Computed values

Compound; Symmetry; Case; Functional; Magnetization M [μB/atom]
Co₃PdNi₂; P6̄m2; (112̄0) slab, d_slab = 6.3 Å; vdW-DF2; 1.18